DFT results

At the r2SCAN+rVV10 level, monoclinic TlBr3 [C2/m] shows a n(Tl 6s) per atom summed over filled states of 1.1, an occupied Tl 6s band centre relative to the VBM of -5.44 eV, a n(Tl 6p) per atom summed over filled states of 1.4, a n(Br 4p) per atom summed over filled states of 5.2 and an occupied Br 4p band centre relative to the VBM of -1.21 eV.
According to DFT-r2SCAN, hexagonal Pd2AuZn6 [P-62m] has a real relative permittivity (n² − k²) at 633 nm of -14 and an imaginary dielectric function ε2(633 nm) of 7.3.
At the DFT-HSE06 level, cubic K6CaCl8 [Fm-3m] shows a calculated min. direct gap of 6.70 eV and a calculated band gap with SOC of 6.66 eV.
According to DFT-r2SCAN, Na2CrSb2S6 [C2/m] has a barycentre of the filled part of the S 3p band referenced to the Fermi energy of -3.23 eV.
At the DFT-r2SCAN level, tetragonal PtB [I4/mmm] shows a n(Pt 5d) per atom summed over filled states of 8.7, a barycentre of the filled part of the Pt 5d band referenced to the Fermi energy of -4.60 eV, a n(B 2p) per atom summed over filled states of 2.5 and a barycentre of the filled part of the B 2p band referenced to the Fermi energy of -5.02 eV.
According to r2SCAN+rVV10, rhombohedral Fr2O [R-3m] has a shortest Fr–O distance of 2.89 Å.
At the r2SCAN + SOC level, monoclinic Cu2CdGeTeSe3 [Cm] shows a spin splitting of the valence band of 17 meV, an α (VB spin splitting) of 1.5 eV Å, a conduction-band spin splitting of 11 meV and a spin-splitting coefficient αCB of 1.4 eV Å.
According to DFT-r2SCAN, tetragonal YPd4Si2 [P42/mnm] has an unscreened plasma energy of the conduction electrons of 4.16 eV, a minimum unscreened plasma energy over polarizations of 3.86 eV, a lowest bulk plasmon energy of 15.72 eV, a −ε′/ε″ (633 nm) of 0.56, a solar absorptance αs (opaque) of 38 % and a luminous transmittance of a 10 nm thick film of 34 %.
At the DFT-r2SCAN level, tetragonal YAu4 [I4/m] shows a distance between nearest gold atoms of 2.98 Å and a shortest Y–Au distance of 3.00 Å.
At the r2SCAN+rVV10 shifted to the HSE06 gap level, Rb2MgCdCl6 [R-3m] shows a static refractive index n(0) of 1.69, an electronic contribution to the dielectric constant of 2.87, a refractive index at a wavelength of 589 nm of 1.72, a long-wavelength birefringence of 0.008, a Δn(589 nm) of 0.008 and an Abbe number Vd of 45.
According to DFT-r2SCAN, hexagonal Zr6Bi2P [P-62m] has a 400–700 nm absorption cross section per volume of a sphere in water in the small-particle limit of 15 μm²/μm³ and a 700–1350 nm absorption cross section per volume of a sphere in water in the small-particle limit of 3.8 μm²/μm³.
At the DFT-r2SCAN level, V5Si [Cmmm] shows an interband part of Im ε(ω) at a photon energy of 3 eV of 26 and an interband part of Im ε(ω) at a photon energy of 5 eV of 8.9.